## near-interface Si dangling bond with three Si back-bonds at HfO2/Si(001), 0.7 Å into the Si from interface 2, the lower (001) face of Si against HfO2, total charge 0, reaction: Si-H → bare Si + H in a nearby bond
RPBE results
remark: one path at one site in one model; the products have a lower arrangement; the same calculation in HSE06 missed its lab check
reverse barrier: 0.43 eV
reaction energy (final less initial state): 1.25 eV

## O dangling bond (backed by one Si) near the interface of SiO2 on the polar faces of 4H-SiC, 3.3 Å into the amorphous SiO2 from interface 1, the Si face, (0001), of 4H-SiC against SiO2, total charge 0, reaction: O-H → bare O + H on a nearby anion
HSE06 results
remark: one path at one site in one model; the products have a lower arrangement; not checked against measurements
reverse barrier: 0.03 eV
reaction energy (final less initial state): 2.60 eV

## Si(100)-(2×1), with one F on each dimer atom, etch step (*Si)CF3 + HF(g) → *SiF + CHF3(g) (HF breaking the last C-Si back bond; once the site has reacted with 2 F2; C in place of the reacting Si atom), 1.18 nm² cell
r2SCAN+rVV10 results
remark: this method missed its lab check on barriers; may include the relief of strain in an etched pit
reverse barrier (from the adsorbed products): 3.29 eV

## amorphous SiO2 surface with an OH density of 4.1 nm⁻², etch step (*O)SiF3 + HF(g) → *OH + SiF4(g) (HF breaking the last Si-O back bond, with a neighbouring group of the surface as the proton's relay; once the site has reacted with 1 HF), at a site where one Si atom starts bonded to F at 1.56, F at 1.57, F at 1.57, O at 1.59 Å, 1.45 nm² cell
r2SCAN+rVV10 results
remark: this method missed its lab check on barriers; a higher saddle may lie on the way; a lower path may exist; one patch of a glass that a learned potential made; one site of one small amorphous model; the saddle covers only a later part of the step; the saddle covers only part of the step; the surface is metastable, as it has a lower form
reverse barrier (from the adsorbed products): 1.89 eV

## SiO2 on biaxially strained Si0.75Ge0.25(001) (in-plane lattice constant of Si), Si dangling bond (backed by two Si and one Ge, a model of the Pb1 centre) near the interface, 1.0 Å into the Si0.75Ge0.25 from interface 1, total charge -1, reaction: Si-H + H in a bond of the channel → bare Si + H2
r²SCAN results
remark: one path at one site in one model; the bonds that change differ from those named; the products have a lower arrangement; the same calculation in HSE06 missed its lab check
reverse barrier: 0.99 eV

## N(Si)2(Ga) dangling-bond defect near the interfaces of Si3N4 with the polar faces of GaN, 1.3 Å into the amorphous Si3N4 from interface 1, the Ga face, (0001), of GaN against Si3N4, total charge 0, reaction: N• + H2 → N-H + H
r²SCAN results
remark: one path at one site in one model; the H2 is bound to the site; the released atom ends up bonded, not free; a doubtful saddle; no saddle lies above both ends; not checked against measurements
reverse barrier: 0.43 eV

## normal Ge-Ge bond near the interface between nitrided GeO2 and Ge(001), 1.1 Å into the Ge from interface 2, total charge +1, reaction: Ge-H-Ge → Ge-Ge + H on a nearby anion
r²SCAN results
remark: one path at one site in one model; the products have a lower arrangement; not checked against measurements
reverse barrier: 2.30 eV
reaction energy (final less initial state): -0.56 eV

## Si dangling bond (three Si back bonds) near the interface of HfO2/SiO2/Si(001), 0.6 Å into the Si from interface 4, the lower (001) face of Si against SiO2, total charge 0, reaction: Si• + HF → Si-F + H
r2SCAN+rVV10 results
remark: one path at one site in one model; the released atom ends up bonded, not free; not checked against measurements
reverse barrier: 1.36 eV

## ScF3(100) (5-fold-coordinated site), ligand transfer F* + BCl3 → Cl* + BFCl2, which hands Cl to a top Sc atom (originally bonded to 5 F), 1.62 nm² cell
ωB97M-V//r2SCAN+rVV10 results
remark: r2SCAN+rVV10 missed its lab check on barriers; a higher saddle may lie on the way; a lower path may exist; the saddle covers only part of the step
reverse barrier (from the adsorbed products): 0.89 eV

## near-interface Si dangling-bond defect backed by one Si and two O in SiO2 on Si(110), 1.4 Å into the amorphous SiO2 from interface 1, total charge 0, reaction: Si-H + H2O → Si-OH + H2
r²SCAN results
remark: one path at one site in one model; the products have a lower arrangement; not checked against measurements
reverse barrier: 1.75 eV
reaction energy (final less initial state): -0.09 eV

## otherwise H-covered Si(001)-2×1, reaction Ge2H6(g) → GeH3* + GeH3* (dissociative adsorption; GeH3 goes to the Si atom and GeH3 to the C atom) at the two atoms of one dimer (bare Si and bare C), 2.36 nm² cell
ωB97M-V//r2SCAN+rVV10 with a CCSD(T) cluster correction results
remark: r2SCAN+rVV10 missed its lab check on barriers; other bonds change too; the product isn't quite the equation's
reverse barrier: 1.37 eV

## V_O near the a-HfO2/a-In2O3 interface, 0.5 Å into the amorphous In2O3 from interface 2, total charge +1, reaction: H in the O vacancy → the vacancy + H on a nearby anion
HSE06 results
remark: one path at one site in one model; an end point may not be fully relaxed; may include a change elsewhere in the stack; the products have a lower arrangement; not checked against measurements
reverse barrier: 0.73 eV
reaction energy (final less initial state): 0.28 eV

## otherwise H-covered Si(001)-2×1, reaction Si2H6(g) → SiH3* + SiH3* (dissociative adsorption; SiH3 goes to the Si atom and SiH3 to the Sn atom) at the two atoms of one dimer (bare Si and bare Sn), 2.36 nm² cell
r2SCAN+rVV10 results
remark: this method missed its lab check on barriers; one fragment hasn't reached its own site; other bonds change too
reverse barrier: 0.42 eV

## Si0.75Ge0.25(001)-(2×1) with H background coverage around the reaction site, fully strained to Si (−1.0%), reaction Ge2H6(g) → GeH3* + GeH3* (dissociative adsorption) at the two atoms of one dimer (bare Ge and bare Ge), 2.36 nm² cell
HSE06-D3(BJ)//r2SCAN+rVV10 results
remark: r2SCAN+rVV10 missed its lab check on barriers; one random arrangement of the alloy; other bonds change too; the product isn't quite the equation's
reverse barrier: 1.12 eV

## V_O near the a-HfO2/a-In3GaZn2O8 interface, 1.4 Å into the amorphous HfO2 from interface 2, total charge +2, reaction: H in the O vacancy + H on a nearby anion → the vacancy + H2
r²SCAN results
remark: one path at one site in one model; the H2 is bound to the site; an end point may not be fully relaxed; may include a change elsewhere in the stack; not checked against measurements
reverse barrier: 0.36 eV

## clean tetragonal SrTiO3(001) with TiO2 as the outermost layer, etch step *TiF2 + HF(g) → *TiF2-F + H (on 1 O) (HF splitting its H-F bond; once the site has reacted with 2 HF), 1.21 nm² cell
ωB97M-V//r2SCAN+rVV10 results
remark: not checked against measurements; a barrierless path may exist; a lower path may exist; other bonds change too; the product isn't quite the equation's; the reference surface relaxed to a lower form
reverse barrier: 1.60 eV

## an In dangling bond (backed by two As and one O) near the interface of HfO2 on In-terminated InAs(001), 0.3 Å into the InAs from interface 1, the upper cation-terminated (001) face of InAs against HfO2, total charge 0, reaction: In• + HF → In-F + H
HSE06 results
remark: one path at one site in one model; the released atom ends up bonded, not free; not checked against measurements
reverse barrier: 0.85 eV

## near-interface Ga dangling bond with three N back-bonds at Al2O3/Al0.25Ga0.75N(0001), 0.9 Å into the Al0.25Ga0.75N from interface 1, the Ga face, (0001), of Al0.25Ga0.75N against Al2O3, total charge 0, reaction: Ga-H + HF → Ga-F + H2
HSE06 results
remark: one path at one site in one model; an end point may not be fully relaxed; the products have a lower arrangement; not checked against measurements
reverse barrier: 0.85 eV
reaction energy (final less initial state): -0.52 eV

## Si0.5Ge0.5(100)-(2×1), with one F on each dimer atom, etch step (*Si)GeF3 + *Si-F → *Si + *Si + GeF4(g) (GeF4 leaving, with a neighbour's F; once the site has reacted with 2 F2), at a site where one Ge atom starts bonded to F at 1.70, F at 1.74, F at 1.75, Si at 2.38 Å, 1.22 nm² cell
HSE06-D3(BJ)//r2SCAN+rVV10 with a ωB97M-V cluster correction results
remark: r2SCAN+rVV10 missed its lab check on barriers; a higher saddle may lie on the way; a lower path may exist; one random arrangement of the alloy; other bonds change too; the saddle covers only a later part of the step; the saddle covers only part of the step
reverse barrier (from an intermediate): 0.87 eV

## amorphous InGaZnO4 surface with an OH density of 6.9 nm⁻², reaction O-H* + O-Sn(NMe2)3* → (O)2Sn(NMe2)2* + HNMe2 (later ligand exchange; following O-H* + Sn(NMe2)4 → O-Sn(NMe2)3* + HNMe2; the grafted Sn is bonded to two O of the surface), 1.16 nm² cell
RPBE//r2SCAN+rVV10 results
remark: r2SCAN+rVV10 missed its lab check on barriers; one patch of a glass that a learned potential made; other bonds change too
reverse barrier (from the adsorbed products): 0.12 eV
overall barrier (largest rise from any state to a later one, desorption included): 1.06 eV

## an N dangling bond (backed by three Ga) near the interface of Si3N4 on the polar faces of Al0.25Ga0.75N, 0.9 Å into the Al0.25Ga0.75N from interface 2, the N face, (000-1), of Al0.25Ga0.75N against Si3N4, total charge 0, reaction: N• + H2 → N-H + H
RPBE results
remark: one path at one site in one model; the released atom ends up bonded, not free; no saddle lies above both ends; not checked against measurements
reverse barrier: 1.03 eV

## Si3≡C• dangling bond near the Al2O3/4H-SiC(0001) interface, 1.0 Å into the 4H-SiC from interface 2, the C face, (000-1), of 4H-SiC against Al2O3, total charge +1, reaction: C-H → bare C + H in a nearby bond
HSE06 results
remark: one path at one site in one model; the products have a lower arrangement; this method missed its lab check
reverse barrier: 1.91 eV
reaction energy (final less initial state): 0.91 eV

## host-network oxygen near the interface of a-In3GaZn2O8 covered by a-Al2O3, 3.2 Å into the amorphous Al2O3 from interface 2, total charge +1, reaction: O-H → H on another O, sought towards the channel's middle
HSE06 results
remark: one path at one site in one model; the bonds that change differ from those named; the products have a lower arrangement; not checked against measurements
reverse barrier: 0.94 eV
reaction energy (final less initial state): 0.12 eV

## Nb(110) with 0.8 Br per nm² on its terrace, etch step *NbBr + *Br → NbBr2(g) (the Nb is an adatom, and takes Br from the terrace), 1.23 nm² cell
rev-vdW-DF2//r2SCAN+rVV10 results
remark: not checked against measurements
reverse barrier (from the adsorbed products): 0.30 eV

## GaN(0001), with three Cl for every four top Ga atoms, etch step *GaCl2 + *N + HF(g) + H2O(g) → *GaCl2-F + *N-H + H2O(g) (HF splitting its H-F bond over GaCl2 and N, with H2O as the proton's relay), 1.05 nm² cell
rev-vdW-DF2//r2SCAN+rVV10 results
remark: not checked against measurements; a higher saddle may lie on the way; other bonds change too; the polar slab has an unscreened field; the product isn't quite the equation's; the saddle covers only a later part of the step; the saddle covers only part of the step
reverse barrier (from the adsorbed products): 1.30 eV

## O vacancy near the interface of Hf0.5Zr0.5O2/SiO2 on the Si(001) substrate, 0.1 Å into the amorphous SiO2 from interface 2, the first interface of SiO2 with Hf0.5Zr0.5O2, total charge +1, reaction: H in the O vacancy → the vacancy + H on a nearby anion
HSE06 results
remark: one path at one site in one model; the products have a lower arrangement; not checked against measurements
reverse barrier: 0.16 eV
reaction energy (final less initial state): 1.99 eV

## normal Si-Si bond near the interface between SiO2 and Si0.5Ge0.5(001) strained to the Si lattice constant, 1.6 Å into the Si0.5Ge0.5 from interface 1, total charge 0, reaction: Si-Si + H2 → Si-H + H-Si
RPBE results
remark: one path at one site in one model; not checked against measurements
reverse barrier: 1.34 eV

## a regular Zn-O bond near the interface of amorphous HfO2 on amorphous InGa3Zn2O8, 0.3 Å into the amorphous HfO2 from interface 1, total charge 0, reaction: Zn-O + H2 → Zn-H + H-O
r²SCAN results
remark: one path at one site in one model; the bonds that change differ from those named; the end differs between HSE06 and r2SCAN; not checked against measurements
reverse barrier: 0.18 eV
reaction energy (final less initial state): -0.12 eV

## As dangling bond with three Ga back bonds close to the interface of HfO2 on (110) GaAs, 1.3 Å into the GaAs from interface 1, the upper (110) face of GaAs against HfO2, total charge 0, reaction: As• + H2 → As-H + H
LC-ωPBE results
remark: one path at one site in one model; the released atom ends up bonded, not free; an end point may not be fully relaxed; not checked against measurements
reverse barrier: 0.19 eV

## Ga dangling bond back-bonded to three N atoms near the interface of SiO2 on the polar faces of GaN, 0.7 Å into the GaN from interface 1, the Ga face, (0001), of GaN against SiO2, total charge 0, reaction: among the atoms of Ga• + HCl, a step that breaks O-H and forms Ga-Cl
HISS results
remark: one path at one site in one model; a more direct path may be much lower; an end point may not be fully relaxed; the end is hardly a minimum; the products have a lower arrangement; no saddle lies above both ends; not checked against measurements
reverse barrier: 0.00 eV

## bare m-HfO2(001) surface, etch step CCl4(g) → CCl3 (near the surface, with no covalent bond to it) + Cl (on 2 Hf), where the CCl3 is held as a cation (CCl4 breaking its C-Cl bond), 1.06 nm² cell
rev-vdW-DF2//r2SCAN+rVV10 results
remark: not checked against measurements; the product is barely a minimum; the surface is metastable, as it has a lower form
reverse barrier: 0.00 eV

## NH2/NH-terminated β-Si3N4(0001) (6.0 NH2/nm², 6.0 NH/nm²), etch step (*N)2(*NH)SiBr + HF(g) → (*N)2SiBrF···*NH2 (HF adding across the Si-N back bond (to *NH)), 1.50 nm² cell
HSE06-D3(BJ)//r2SCAN+rVV10 with a ωB97M-V cluster correction results
remark: r2SCAN+rVV10 missed its lab check on barriers; a higher saddle may lie on the way; other bonds change too; the product isn't quite the equation's
reverse barrier: 1.77 eV